Computed values

| Compound | System | Method | Ir-O bond length in the transition state (breaking bond) [angstrom] | Magnitude of the imaginary vibrational wavenumber at the saddle point, slab kept rigid [1/cm] | net Bader charge on the adsorbate in the activated complex [e] | Zero-point energy correction to the forward activation energy [eV] |
|---|---|---|---|---|---|---|
| the reaction IrO(hfac)* → Ir(hfac)* + O* on Ir(111) | hfac: hexafluoroacetylacetonate | rev-vdW-DF2 | 2.47 | 139 | -0.66 | 0.02 |